{"formula": "complex of 3-fold coordinated F with an adjacent Si atom in the polar HfO₂ polymorph at a chemical potential offset Δμ(O) = −3 eV", "xc": "VASP (PBEsol, Makov-Payne)", "defect relaxation energy for the first captured electron [eV]": 1.83, "optical ionisation energy of the first captured electron [eV]": 2.37, "effective electron correlation energy U [eV]": -0.321, "binding energy Eb [eV]": 0.195}
{"formula": "VO3 (threefold site) adjacent to Si and Al in ZrO₂ with Δμ(O) = −3 eV", "xc": "VASP (PBEsol, Makov-Payne)", "defect relaxation energy for the first captured electron [eV]": 1.38, "optical ionisation energy of the first captured electron [eV]": 1.73, "effective electron correlation energy U [eV]": -0.341, "binding energy Eb [eV]": 1.69}